Computed values

Task: estimate the r²SCAN+rVV10 result for a (111) slab of Li$_{2}$RhPb (space group F$\bar{4}$3m).
Answer: E$_{surf}$ 0.93 J/m²

Q: What does r2SCAN meta-GGA give for the (110) surface of Zn16S15Br (space group I-43m)?
A: The E$_{surf}$ is 0.48 J/m².

Task: estimate the r²SCAN+rVV10 result for a (01$\bar{1}$1) slab of SrGaGeH (space group P3m1) (remark: may be polar).
Answer: E$_{surf}$ 1.12 J/m²

Task: estimate the r²SCAN+rVV10 result for a (110) slab of W$_{2}$OsB$_{2}$ (space group Pnnm).
Answer: E$_{surf}$ 3.38 J/m²